With ωB97M-V/SMD//B3LYP-D4, we obtain for the aqueous cleavage of the Si-C bond of Si(OH)3-C(SiH3)3 (a cluster model of SiC or SiCO) by HF2⁻ (3 further explicit waters, etchant at 1 mol/L, associative path) (remark: this method missed its lab check) a Gibbs free energy of association of the separated reactants into the reactant complex at 25 °C of 5.1 kJ/mol, a G_rel of the 1st TS (forming Si–F bond, 25 °C, zero at separated reactants) of 53.7 kJ/mol, a Gibbs free energy at 25 °C of adduct intermediate Int1 referenced to the infinitely separated reactants of 30.4 kJ/mol, a Gibbs energy of the second transition state relative to the separated reactants (Si-C breaks, 25 °C) of 83.4 kJ/mol, a Gibbs free energy of the second intermediate (bond cleaved, new group on the central atom) relative to the separated reactants at 25 °C of 59.0 kJ/mol and a G(product complex) − G(separated reactants) at 25 °C of -76.9 kJ/mol.

Calculations on the aqueous cleavage of the Ge-Si bond of GeH3-SiH3 (a cluster model of SiGe) by HF (3 further explicit waters, etchant at 1 mol/L, direct path with no adduct) with PBE0-D3(BJ)/SMD//B3LYP-D4 (remark: this method missed its lab check) yield a Gibbs free energy of association of the separated reactants into the reactant complex at 25 °C of 24.6 kJ/mol, a Gibbs free energy of the transition state (Ge–F formation, Ge–Si cleavage and H transfer) relative to the separated reactants at 25 °C of 168.1 kJ/mol and a G(product complex) − G(separated reactants) at 25 °C of 32.3 kJ/mol.

Calculations on H3O⁺-mediated hydrolytic rupture of the Sn–N bond of the oxidized tin nitride surface model Sn(OH)3-NHSn(OH)3 in aqueous acid (hydrolytic pathway, 1 M etchant, 3 added explicit waters) with ωB97M-V/C-PCM//B3LYP-D4 (remark: this method missed its lab check; includes the metal's uptake of water; the metal may hold too few waters; forms with a further bridge, which can be much lower, were left out) yield a Gibbs free energy of association of the separated reactants into the reactant complex at 25 °C of -99.1 kJ/mol and a G(product complex) − G(separated reactants) at 25 °C of -96.0 kJ/mol.

Calculations on the aqueous cleavage of the B-O bond of B(OH)2-OSi(OH)3 (a cluster model of borosilicate glass) by acid hydrolysis with H3O⁺ (1 further explicit water, etchant at 1 mol/L, associative path) with DLPNO-CCSD(T)/CBS//B3LYP-D4 plus ωB97M-V/SMD solvation (remark: this method missed its lab check; with so few waters the separated reactants lie too high, so the etchant seems too reactive) yield a Gibbs free energy of association of the separated reactants into the reactant complex at 25 °C of 20.9 kJ/mol, a G_rel of the 1st TS (forming B–O bond, 25 °C, zero at separated reactants) of 59.5 kJ/mol, a Gibbs free energy at 25 °C of adduct intermediate Int1 referenced to the infinitely separated reactants of 51.2 kJ/mol, a free energy of intermediate 2 (an adduct) with respect to the isolated reactants at 25 °C of 74.2 kJ/mol, a ΔG‡ for B-O cleavage with H transfer via TS3 measured from the separated reactants at 25 °C of 79.4 kJ/mol and a G(product complex) − G(separated reactants) at 25 °C of 31.6 kJ/mol.

Calculations on the aqueous Ge–O cleavage reaction between F⁻ and Ge(OH)2F-OSiH3 (a molecular model of the oxide of SiGe) (associative attack at 1 molar etchant, with 3 more water molecules included explicitly) with LC-ωPBE-D3(BJ)/SMD//B3LYP-D4 (remark: this method missed its lab check) yield a Gibbs free energy of association of the separated reactants into the reactant complex at 25 °C of 20.0 kJ/mol, a G_rel of the 1st TS (forming Ge–F bond, 25 °C, zero at separated reactants) of 30.1 kJ/mol, a Gibbs free energy at 25 °C of adduct intermediate Int1 referenced to the infinitely separated reactants of -12.0 kJ/mol, a relative free energy of TS2 at 25 °C (Ge-O bond formation, separated reactants taken as zero) of 16.3 kJ/mol, a free energy of intermediate 2 (an adduct) with respect to the isolated reactants at 25 °C of 9.8 kJ/mol and a TS3 Gibbs energy vs. free reactants (2 H transfers, 25 °C) of 43.0 kJ/mol.

Calculations on H3PO4-promoted Si–N hydrolysis of the silicon nitride model cluster Si(OH)3-N(SiH3)2 in water (associative attack at 1 molar etchant, with 3 more water molecules included explicitly) with PBE0-D3(BJ)/SMD//B3LYP-D4 (remark: this method missed its lab check) yield a Gibbs free energy of association of the separated reactants into the reactant complex at 25 °C of 8.6 kJ/mol, a G_rel of the 1st TS (forming Si–O bond, 25 °C, zero at separated reactants) of 76.6 kJ/mol, a Gibbs free energy at 25 °C of adduct intermediate Int1 referenced to the infinitely separated reactants of 52.1 kJ/mol, a free energy of intermediate 2 (an adduct) with respect to the isolated reactants at 25 °C of 45.2 kJ/mol and a G(product complex) − G(separated reactants) at 25 °C of -9.4 kJ/mol.

Calculations on the reaction of SiH2(SiH3)-SiH3 (a silicon cluster model) with H3O⁺ in water that hydrolyzes the Si–Si bond (3 additional explicit water molecules, 1 M etchant, direct pathway without adduct formation) with PBE0-D3(BJ)/SMD//B3LYP-D4 (remark: this method missed its lab check; probably too high, as the hydronium must stay beside the bond) yield a Gibbs free energy of association of the separated reactants into the reactant complex at 25 °C of 33.4 kJ/mol, a relative free energy of the TS (Si-O formation, Si-Si cleavage and 2 H transfers, separated reactants = 0, 25 °C) of 174.5 kJ/mol and a G(product complex) − G(separated reactants) at 25 °C of -2.4 kJ/mol.

Calculations on the Si–Si cleavage step in silicon wet etching by aqueous HO2⁻ (cluster model SiH(SiH3)2-SiH3, no O–O cleavage) (associative attack at 1 molar etchant, with 3 more water molecules included explicitly) with PBE0-D3(BJ)/SMD//B3LYP-D4 (remark: this method missed its lab check) yield a Gibbs free energy of association of the separated reactants into the reactant complex at 25 °C of 29.6 kJ/mol, a G_rel of the 1st TS (forming Si–O bond, 25 °C, zero at separated reactants) of 40.6 kJ/mol, a free energy of the adduct intermediate relative to the isolated reactants at 25 °C of 31.7 kJ/mol, a ΔG‡ measured from the separated reactants at 25 °C (TS2: Si–Si scission and H transfer) of 83.2 kJ/mol and a G(product complex) − G(separated reactants) at 25 °C of -15.3 kJ/mol.

Calculations on the aqueous cleavage of the Sn-O bond of Sn(OH)3-OSn(OH)3 (a cluster model of SnO2) by OH⁻ (6 further explicit waters, etchant at 1 mol/L, hydrolysis) with ωB97M-V/SMD//B3LYP-D4 (remark: this method missed its lab check; includes the metal's uptake of water; the metal may hold too few waters; forms with a further bridge, which can be much lower, were left out) yield a Gibbs free energy of association of the separated reactants into the reactant complex at 25 °C of -166.4 kJ/mol and a G(product complex) − G(separated reactants) at 25 °C of -129.6 kJ/mol.

With LC-ωPBE-D3(BJ)/SMD//B3LYP-D4, we obtain for the aqueous cleavage of the Si-Ge bond of Si(OH)3-GeH3 (a cluster model of SiGe) by HF (3 further explicit waters, etchant at 1 mol/L, associative path) (remark: this method missed its lab check) a Gibbs free energy of association of the separated reactants into the reactant complex at 25 °C of 20.4 kJ/mol, a Gibbs free energy of the first transition state (Si-F bond formation and 2 H transfers) relative to the separated reactants at 25 °C of 54.7 kJ/mol, a Gibbs free energy at 25 °C of adduct intermediate Int1 referenced to the infinitely separated reactants of 41.4 kJ/mol, a ΔG of TS2 vs. separated reactants (Si–Ge cleavage, 25 °C) of 73.0 kJ/mol, a Gibbs free energy of the second intermediate (bond cleaved, new group on the central atom) relative to the separated reactants at 25 °C of 51.4 kJ/mol and a G(product complex) − G(separated reactants) at 25 °C of -84.0 kJ/mol.

Calculations on Ge-O bond breaking by HCl(aq) in GeO2 modeled as a GeF3-OGe(OH)3 cluster (microsolvated by 3 additional H2O, c(preassociated etchant) = 1 mol/L, associative path) with ωB97M-V/SMD//B3LYP-D4 (remark: this method missed its lab check) yield a Gibbs free energy of association of the separated reactants into the reactant complex at 25 °C of 8.1 kJ/mol, a Gibbs free energy at 25 °C of adduct intermediate Int1 referenced to the infinitely separated reactants of -10.0 kJ/mol, a relative free energy of TS2 at 25 °C (Ge-Cl bond formation, separated reactants taken as zero) of -3.7 kJ/mol, a free energy of intermediate 2 (an adduct) with respect to the isolated reactants at 25 °C of -36.8 kJ/mol, an Int3 adduct free energy vs. free reactants (25 °C) of -43.8 kJ/mol and a TS4 Gibbs energy ΔG referenced to the separate reactants at 25 °C (transfer of hydrogen) of -27.5 kJ/mol.

With LC-ωPBE-D3(BJ)/SMD//B3LYP-D4, we obtain for Si–O bond cleavage in SiH(OH)2–OSiH3 (HSQ cluster model) by H3PO4 in aqueous solution (associative attack at 1 molar etchant, with 3 more water molecules included explicitly) (remark: this method missed its lab check) a Gibbs free energy of association of the separated reactants into the reactant complex at 25 °C of 18.7 kJ/mol, a G_rel of the 1st TS (forming Si–O bond, 25 °C, zero at separated reactants) of 54.7 kJ/mol, a Gibbs free energy at 25 °C of adduct intermediate Int1 referenced to the infinitely separated reactants of 45.9 kJ/mol, a relative free energy of the second transition structure (H transfer) at 25 °C, with the sum of the isolated reactants set to zero of 65.7 kJ/mol, a free energy of intermediate 2 (an adduct) with respect to the isolated reactants at 25 °C of 66.2 kJ/mol and a free energy of the third transition state (Si-O bond breaking) with respect to the isolated reactants at 25 °C of 70.2 kJ/mol.

Calculations on the aqueous cleavage of the Si-O bond of Si(OSiH3)2F-OSiH3 (a cluster model of SiO2) by F⁻ (3 further explicit waters, etchant at 1 mol/L, associative path) with ωB97M-V/SMD//B3LYP-D4 (remark: this method missed its lab check) yield a Gibbs free energy of association of the separated reactants into the reactant complex at 25 °C of 20.3 kJ/mol, a G_rel of the 1st TS (forming Si–F bond, 25 °C, zero at separated reactants) of 30.6 kJ/mol, a Gibbs free energy at 25 °C of adduct intermediate Int1 referenced to the infinitely separated reactants of 2.3 kJ/mol, a relative free energy of TS2 at 25 °C (Si-O bond formation, separated reactants taken as zero) of 34.4 kJ/mol, a free energy of intermediate 2 (an adduct) with respect to the isolated reactants at 25 °C of 33.8 kJ/mol and a TS3 Gibbs energy vs. free reactants (3 H transfers, 25 °C) of 76.6 kJ/mol.

Calculations on Ti–N bond cleavage in Ti(OH)3-NH2 (a cluster model of an oxidized titanium nitride surface) by HCl in aqueous solution (3 more waters included explicitly, 1 mol dm⁻³ etchant with its components already associated, metal first takes up the new ligand) with PBE0-D3(BJ)/SMD//B3LYP-D4 (remark: this method missed its lab check; includes the metal's uptake of water; the metal may hold too few waters) yield a Gibbs free energy of association of the separated reactants into the reactant complex at 25 °C of -42.5 kJ/mol, a G_rel of the 1st TS (forming Ti–Cl bond, 25 °C, zero at separated reactants) of 59.0 kJ/mol, a ΔG(INT1) at 25 °C relative to separated reactants (scissile bond intact, incoming non-water ligand coordinated to the metal) of 45.7 kJ/mol, a free energy at 25 °C of the second activated complex (2 hydrogen transfers) relative to the sum of the individual reactant free energies of 46.4 kJ/mol, a free energy of intermediate 2, with the bond unbroken and a new non-aqua ligand on the metal centre, relative to the isolated reactants at 25 °C of -35.3 kJ/mol and a free energy of the third transition state (Ti-N bond breaking) with respect to the isolated reactants at 25 °C of -1.4 kJ/mol.

With r2SCAN-D4/SMD//B3LYP-D4, we obtain for the aqueous cleavage of the Y-O bond of Y(OH)2(H2O)-OSi(OH)3 (a cluster model of a silicate of Y) by acid hydrolysis with H3O⁺ (hydrolytic pathway, 1 M etchant, 3 added explicit waters) (remark: this method missed its lab check; includes the metal's uptake of water; the metal may hold too few waters; forms with a further bridge, which can be much lower, were left out) a Gibbs free energy of association of the separated reactants into the reactant complex at 25 °C of -84.2 kJ/mol, a Gibbs free energy of activation for Y–O bond cleavage at 25 °C relative to the separated reactants of -53.0 kJ/mol and a G(product complex) − G(separated reactants) at 25 °C of -65.5 kJ/mol.

Calculations on the aqueous cleavage of the Si-O bond of Si(C2H5)(OH)2-OSiH3 (a cluster model of a low-k film or a silane's monolayer) by H3PO4 (3 further explicit waters, etchant at 1 mol/L, associative path) with ωB97M-V/SMD//B3LYP-D4 (remark: this method missed its lab check) yield a Gibbs free energy of association of the separated reactants into the reactant complex at 25 °C of 19.1 kJ/mol, a G(TS1) − G(separated reactants) for Si–O bond formation with H transfer at 25 °C of 74.6 kJ/mol, a free energy of the adduct intermediate relative to the isolated reactants at 25 °C of 56.0 kJ/mol, a free energy of the second transition state (Si–O bond breaking and 3 hydrogen transfers) with respect to the isolated reactants at 25 °C of 83.0 kJ/mol and a G(product complex) − G(separated reactants) at 25 °C of 37.5 kJ/mol.

Calculations on In-O bond breaking by H2SO4(aq) in In2O3 modeled as an In(OH)2(H2O)-OIn(OH)2(H2O) cluster (3 more waters included explicitly, 1 mol dm⁻³ etchant with its components already associated, metal first takes up the new ligand) with ωB97M-V/C-PCM//B3LYP-D4 (remark: this method missed its lab check; includes the metal's uptake of water; the metal may hold too few waters; forms with a further bridge, which can be much lower, were left out) yield a Gibbs free energy of association of the separated reactants into the reactant complex at 25 °C of -134.5 kJ/mol, a G_rel of the 1st TS (forming In–O bond, 25 °C, zero at separated reactants) of -128.7 kJ/mol, a ΔG(INT1) at 25 °C relative to separated reactants (scissile bond intact, incoming non-water ligand coordinated to the metal) of -187.1 kJ/mol, a free energy at 25 °C of the second activated complex (2 hydrogen transfers) relative to the sum of the individual reactant free energies of -131.3 kJ/mol, a free energy of intermediate 2, with the bond unbroken and a new non-aqua ligand on the metal centre, relative to the isolated reactants at 25 °C of -131.9 kJ/mol and a free energy of the third transition state (In-O bond breaking) with respect to the isolated reactants at 25 °C of -112.1 kJ/mol.

Calculations on the aqueous cleavage of the Si-H bond of Si(OSiH3)3-H (a cluster model of silicon's native oxide) by F⁻ with NH4⁺ (microsolvated by 3 additional H2O, c(preassociated etchant) = 1 mol/L, associative path) with ωB97M-V/SMD//B3LYP-D4 (remark: this method missed its lab check) yield a Gibbs free energy of association of the separated reactants into the reactant complex at 25 °C of 24.3 kJ/mol, a G_rel of the 1st TS (forming Si–F bond, 25 °C, zero at separated reactants) of 34.0 kJ/mol, a free energy of the adduct intermediate relative to the isolated reactants at 25 °C of 28.1 kJ/mol, a Gibbs free energy of TS2 (Si–H cleavage and 2 H transfers) relative to the separated reactants at 25 °C of 77.5 kJ/mol and a G(product complex) − G(separated reactants) at 25 °C of -60.5 kJ/mol.

Calculations on NH3-promoted Si–N hydrolysis of the silicon nitride model cluster Si(NH2)3-NH2 in water (associative attack at 1 molar etchant, with 3 more water molecules included explicitly) with LC-ωPBE-D3(BJ)/SMD//B3LYP-D4 (remark: this method missed its lab check) yield a Gibbs free energy of association of the separated reactants into the reactant complex at 25 °C of 15.1 kJ/mol, a Gibbs free energy at 25 °C of adduct intermediate Int1 referenced to the infinitely separated reactants of 66.9 kJ/mol, a free energy of intermediate 2 (an adduct) with respect to the isolated reactants at 25 °C of -1.3 kJ/mol, an Int3 adduct free energy vs. free reactants (25 °C) of -0.2 kJ/mol, a free energy of the third transition state (Si-N bond breaking) with respect to the isolated reactants at 25 °C of 2.6 kJ/mol and a G(product complex) − G(separated reactants) at 25 °C of -48.1 kJ/mol.

Calculations on silicon–hydrogen bond hydrolysis in SiH3-H by liquid water (direct reaction in pure water with 3 more waters included explicitly, no intermediate adduct) with ωB97M-V/C-PCM//B3LYP-D4 (remark: this method missed its lab check) yield a Gibbs free energy of association of the separated reactants into the reactant complex at 25 °C of 22.1 kJ/mol, a ΔG‡ vs. separated reactants (Si–O formation, Si–H cleavage, 4 H transfers, 25 °C) of 137.9 kJ/mol and a G(product complex) − G(separated reactants) at 25 °C of -45.8 kJ/mol.

With ωB97M-V/SMD//B3LYP-D4, we obtain for the Sn–O bond-breaking reaction of HF with the Sn(OH)3-OSn(OH)2CH3 cluster (Sn-oxo photoresist model) in water (microsolvated by 3 extra waters, 1 mol/L etchant, metal binds the entering ligand first) (remark: this method missed its lab check; includes the metal's uptake of water; the metal may hold too few waters; forms with a further bridge, which can be much lower, were left out) a Gibbs free energy of association of the separated reactants into the reactant complex at 25 °C of -18.0 kJ/mol, a G_rel of the 1st TS (forming Sn–F bond, 25 °C, zero at separated reactants) of -4.4 kJ/mol, a ΔG(INT1) at 25 °C relative to separated reactants (scissile bond intact, incoming non-water ligand coordinated to the metal) of -66.6 kJ/mol, a relative free energy of the second transition structure (H transfer) at 25 °C, with the sum of the isolated reactants set to zero of -35.1 kJ/mol, a free energy of intermediate 2, with the bond unbroken and a new non-aqua ligand on the metal centre, relative to the isolated reactants at 25 °C of -76.4 kJ/mol and a G(product complex) − G(separated reactants) at 25 °C of -38.3 kJ/mol.

Calculations on the aqueous cleavage of the Al-N bond of [Al(OH)3-NH2]⁻ (a cluster model of AlN in an alkali) by acid hydrolysis with H3O⁺ (hydrolytic pathway, 1 M etchant, 3 added explicit waters) with r2SCAN-D4/SMD//B3LYP-D4 (remark: this method missed its lab check; includes the metal's uptake of water; the metal may hold too few waters) yield a Gibbs free energy of association of the separated reactants into the reactant complex at 25 °C of -113.9 kJ/mol, a Gibbs free energy of activation for Al–N bond cleavage at 25 °C relative to the separated reactants of -84.4 kJ/mol and a G(product complex) − G(separated reactants) at 25 °C of -129.0 kJ/mol.

Calculations on OH⁻-mediated Ge–O bond scission in the GeO2 model cluster Ge(OH)F2-OGe(OH)3 in water (associative attack at 1 molar etchant, with 3 more water molecules included explicitly) with ωB97M-V/C-PCM//B3LYP-D4 (remark: this method missed its lab check) yield a Gibbs free energy of association of the separated reactants into the reactant complex at 25 °C of -51.1 kJ/mol, a Gibbs free energy at 25 °C of adduct intermediate Int1 referenced to the infinitely separated reactants of -22.6 kJ/mol, a free energy of intermediate 2 (an adduct) with respect to the isolated reactants at 25 °C of -40.4 kJ/mol, an Int3 adduct free energy vs. free reactants (25 °C) of -122.8 kJ/mol, a TS4 Gibbs free energy w.r.t. reactants at infinite separation (Ge–O bond making, 25 °C) of -86.6 kJ/mol and a free energy of the adduct INT4 relative to the isolated reactants at 25 °C of -92.8 kJ/mol.

With ωB97M-V/SMD//B3LYP-D4, we obtain for the aqueous cleavage of the Si-N bond of Si(NH2)2(OH)-NHSiH3 (a cluster model of silicon nitride) by H3PO4 with H3O⁺ (3 further explicit waters, etchant at 1 mol/L, its parts already together, associative path) (remark: this method missed its lab check) a Gibbs free energy of association of the separated reactants into the reactant complex at 25 °C of -29.0 kJ/mol, a G_rel of the 1st TS (forming Si–O bond, 25 °C, zero at separated reactants) of -28.0 kJ/mol, a Gibbs free energy at 25 °C of adduct intermediate Int1 referenced to the infinitely separated reactants of -95.6 kJ/mol, a relative free energy of the second transition structure (H transfer) at 25 °C, with the sum of the isolated reactants set to zero of -44.1 kJ/mol, a free energy of intermediate 2 (an adduct) with respect to the isolated reactants at 25 °C of -67.6 kJ/mol and a Gibbs free energy of TS3 (H transfer) relative to the separated reactants at 25 °C of -52.1 kJ/mol.

With PBE0-D3(BJ)/SMD//B3LYP-D4, we obtain for the aqueous cleavage of the Si-N bond of Si(NH2)3-NH2 (a cluster model of silicon nitride) by NH2OH (by its O) (3 further explicit waters, etchant at 1 mol/L, associative path) (remark: this method missed its lab check) a Gibbs free energy of association of the separated reactants into the reactant complex at 25 °C of 6.0 kJ/mol, a G_rel of the 1st TS (forming Si–O bond, 25 °C, zero at separated reactants) of 60.3 kJ/mol, a free energy of the adduct intermediate relative to the isolated reactants at 25 °C of -1.8 kJ/mol, a ΔG of TS2 vs. separated reactants (Si–N cleavage, 25 °C) of 7.6 kJ/mol and a G(product complex) − G(separated reactants) at 25 °C of -41.0 kJ/mol.

With PBE0-D3(BJ)/SMD//B3LYP-D4, we obtain for aqueous-phase Ge-O bond scission by H3PO4 in the SiGe oxide model cluster Ge(OH)2F-OSiH3 (associative attack at 1 molar etchant, with 3 more water molecules included explicitly) (remark: this method missed its lab check) a Gibbs free energy of association of the separated reactants into the reactant complex at 25 °C of 8.4 kJ/mol, a G_rel of the 1st TS (forming Ge–O bond, 25 °C, zero at separated reactants) of 20.6 kJ/mol, a Gibbs free energy at 25 °C of adduct intermediate Int1 referenced to the infinitely separated reactants of -4.9 kJ/mol, a relative free energy of the second transition structure (H transfer) at 25 °C, with the sum of the isolated reactants set to zero of 14.7 kJ/mol, a free energy of intermediate 2 (an adduct) with respect to the isolated reactants at 25 °C of 16.2 kJ/mol and a free energy of the third transition state (Ge-O bond breaking) with respect to the isolated reactants at 25 °C of 40.9 kJ/mol.

With r2SCAN-D4/SMD//B3LYP-D4, we obtain for Ge–N bond cleavage in Ge(OH)3-NH2 (a cluster model of an oxidized germanium nitride surface) by HF in aqueous solution (associative attack at 1 molar etchant, with 3 more water molecules included explicitly) (remark: this method missed its lab check) a Gibbs free energy of association of the separated reactants into the reactant complex at 25 °C of -10.1 kJ/mol, a G_rel of the 1st TS (forming Ge–F bond, 25 °C, zero at separated reactants) of -0.8 kJ/mol, a free energy of the adduct intermediate relative to the isolated reactants at 25 °C of -48.9 kJ/mol and a G(product complex) − G(separated reactants) at 25 °C of -54.4 kJ/mol.

Calculations on HO2⁻ oxidation of the silicon–hydrogen bond of SiF3-H in aqueous medium (extra explicit H2O: 3, etchant: 1 mol/L, reaction type: multistep oxidation) with PBE0-D3(BJ)/SMD//B3LYP-D4 (remark: this method missed its lab check) yield a Gibbs free energy of association of the separated reactants into the reactant complex at 25 °C of 19.0 kJ/mol, a free energy of the adduct intermediate relative to the isolated reactants at 25 °C of -58.6 kJ/mol, a Gibbs free energy of TS2 (H–O bond formation, Si–H and O–O bond cleavage) relative to the separated reactants at 25 °C of -3.4 kJ/mol and a G(product complex) − G(separated reactants) at 25 °C of -508.2 kJ/mol.

With r2SCAN-D4/SMD//B3LYP-D4, we obtain for the aqueous cleavage of the Si-O bond of Si(OH)2-O in the ring Si(OH)2O(SiH2O) (a cluster model of strained SiO2) by water (helped by H3PO4) (associative attack at 1 molar etchant, with 3 more water molecules included explicitly) (remark: this method missed its lab check) a Gibbs free energy of association of the separated reactants into the reactant complex at 25 °C of 14.0 kJ/mol, a G_rel of the 1st TS (forming Si–O bond, 25 °C, zero at separated reactants) of 28.2 kJ/mol, a free energy of the adduct intermediate relative to the isolated reactants at 25 °C of 14.1 kJ/mol and a G(product complex) − G(separated reactants) at 25 °C of -91.4 kJ/mol.

Calculations on the aqueous cleavage of the Si-F bond of Si(OH)2F-F by water (helped by HF) (3 further explicit waters, etchant at 1 mol/L, associative path) with LC-ωPBE-D3(BJ)/SMD//B3LYP-D4 (remark: this method missed its lab check) yield a Gibbs free energy of association of the separated reactants into the reactant complex at 25 °C of 15.3 kJ/mol, a G(TS1) − G(separated reactants) for Si–O bond formation with H transfer at 25 °C of 39.1 kJ/mol, a free energy of the adduct intermediate relative to the isolated reactants at 25 °C of 25.5 kJ/mol, a free energy of the second transition state (Si–F bond breaking and 4 hydrogen transfers) with respect to the isolated reactants at 25 °C of 56.0 kJ/mol and a G(product complex) − G(separated reactants) at 25 °C of 35.5 kJ/mol.

Calculations on the aqueous oxidation of the Si-H bond of Si(AsH2)(SiH3)(OH)-H (a cluster model of silicon with arsenic) by H2O2 (extra explicit H2O: 3, etchant: 1 mol/L, reaction type: multistep oxidation) with PBE0-D3(BJ)/SMD//B3LYP-D4 (remark: this method missed its lab check) yield a Gibbs free energy of association of the separated reactants into the reactant complex at 25 °C of 14.6 kJ/mol, a free energy of the adduct intermediate relative to the isolated reactants at 25 °C of 66.6 kJ/mol, a ΔG(25 °C) for separated reactants → TS2 (Si–H and O–O cleavage with H–O formation and H transfer) of 105.5 kJ/mol and a G(product complex) − G(separated reactants) at 25 °C of -421.5 kJ/mol.

With ωB97M-V/C-PCM//B3LYP-D4, we obtain for the Si-F cleavage reaction between the OH⁻ anion and halogen-etched silicon in aqueous media (cluster model: Si(SiH3)3-F) (associative attack at 1 molar etchant, with 2 more water molecules included explicitly) (remark: this method missed its lab check) a Gibbs free energy of association of the separated reactants into the reactant complex at 25 °C of 39.7 kJ/mol, a free energy of the adduct intermediate relative to the isolated reactants at 25 °C of -37.6 kJ/mol, a ΔG of TS2 vs. separated reactants (Si–F cleavage, 25 °C) of -25.9 kJ/mol and a G(product complex) − G(separated reactants) at 25 °C of -49.9 kJ/mol.